Cr2FeRuN (space group P4/mmm), +1% biaxial strain in the (110) plane by r2SCAN+rVV10 -> density of states within about 0.2 eV of the Fermi level 1.135 states/eV per atom